Calculated properties

In3AlAs2Sb2 [P3m1], uniaxial strain ε = +1% along [0001]; GAM; lowest optical phonon at the zone centre (negative if imaginary) 33.11 cm⁻¹
NiAg7 [Fm-3m]; SCAN (remark: doubtful: it includes the strain energy of another functional's geometry); energy of formation 0.1 eV/atom
layered LiRhO2 [R-3m]; LAK; volume 10 Å³/atom
vanadium monoselenide (VSe) [P63/mmc], uniaxial strain ε = +1% along [0001]; MACE-MPA-0 (machine-learned potential) (remark: not the ground state); lowest optical phonon at the zone centre (negative if imaginary) 158.4 cm⁻¹